1. gaseous GaH2(hmds), name: (bis(trimethylsilyl)amido)dihydridogallium: ωB97M-V//ωB97X-D3(BJ) (remark: not checked against measurements) adiabatic ionization energy 7.98 eV, adiabatic electron affinity 0.42 eV, anion vertical detachment energy 1.48 eV